- clean Cu₂O(111), Cl atom (bonded to Cu of the surface) of reacted Si(nPr)Cl3 (split into C3H7Cl2Si (on Cu and O) and Cl (on Cu)), coverage 0.81 per nm²: r²SCAN+rVV10 (remark: another termination may be more stable; the surface is metastable, as it has a lower form; includes a rearrangement of the slab; other products may be lower) bond length Cl-Cu (to the surface) 2.10 Å, height above the adsorbate-free surface's top heavy atom 1.3 Å